DFT results

MoO2Cl2 adsorbed on a full inhibitor layer of isopropanol (bound by iPrOH → C3H7O* + ½ H2; 3.9 per nm²) on clean Mo(110) (1.54 nm² cell) was studied in r2SCAN+rVV10, where its d_min(Cl_molecule–Mo_surface) equals 2.76 Å, its z(Mo, precursor) − z(top heavy atom, undisturbed layer) equals 1.4 Å and its Bader charge of the adsorbate equals -0.89 e.